Computed values

With PBEsol (partly with r²SCAN force constants) + T-matrix and Boltzmann transport, we obtain for Hf on Al's site in alpha-Al2O3 (space group R-3c) (charge +1, no free-carrier scattering, 1e20 defects/cm³) (remark: the same calculation in r2SCAN missed its lab check on dopants that give free carriers; the defect's scattering is probably a little low) an average defect scattering rate of 2 THz phonons from the force-constant difference alone of 0.33 ns⁻¹, an average defect scattering rate of 3 THz phonons from the force-constant difference alone of 1.9 ns⁻¹, an average defect scattering rate of 4 THz phonons from the force-constant difference alone of 7.4 ns⁻¹, an average defect scattering rate of 6 THz phonons from the force-constant difference alone of 100 ns⁻¹, an average defect scattering rate of 8 THz phonons from the force-constant difference alone of 110 ns⁻¹ and an average defect scattering rate of 12 THz phonons from the force-constant difference alone of 110 ns⁻¹.